| Crystal | Symmetry | Case | Functional | Remark | ΔE$_{f}$ [eV] |
|---|---|---|---|---|---|
| rhombohedral ordered Sc$_{0.5}$In$_{0.5}$N | No. 166 | neutral In monovacancy, 28-atom supercell under +2% (0001) biaxial strain ({111} of the parent cubic lattice), pure-element chemical potentials | PBE | - | 4.30 |
| Si7Ge | P-43m | neutral Si vacancy (next to 4 Si), 32-atom cell, Ge-rich | LDA | doubtful: it includes the strain energy of another functional's geometry | 3.73 |
| L10 CoPt | - | neutral Pt on the Co site, 32-atom simulation cell, Co-rich chemical potentials | MACE-MPA-0 (machine-learned potential) | - | 0.38 |
| rocksalt sodium fluoride | No. 225 | neutral Li interstitial, 32-atom simulation cell, F-rich chemical potentials | PBEsol | - | 2.03 |